Calculated properties

* CsAsCl$_6$ (F-43m, No. 216), keeping the CsVCl$_6$ lattice: GGA-PBEsol VRH Poisson's ratio 0.341, longitudinal sound velocity v$_l$ (polycrystalline) 2.019 km/s, v$_t$ (polycrystal) 0.993 km/s, Debye temperature from elastic wave velocities 104.9 K
* WPd$_{12}$ (Im-3, No. 204): GGA-PBEsol VRH Poisson's ratio 0.363, longitudinal sound velocity v$_l$ (polycrystalline) 4.683 km/s, v$_t$ (polycrystal) 2.173 km/s, Debye temperature from elastic wave velocities 294.6 K
* V$_7$Ge (Pm-3, No. 200): GGA-PBEsol VRH Poisson's ratio 0.304, longitudinal sound velocity v$_l$ (polycrystalline) 6.800 km/s, v$_t$ (polycrystal) 3.606 km/s, Debye temperature from elastic wave velocities 509.9 K
* PbIn$_2$O$_4$ (Fd-3m, No. 227), keeping the CaIn$_2$O$_4$ lattice: r²SCAN VRH Poisson's ratio 0.444, longitudinal sound velocity v$_l$ (polycrystalline) 4.923 km/s, v$_t$ (polycrystal) 1.564 km/s, Debye temperature from elastic wave velocities 218.0 K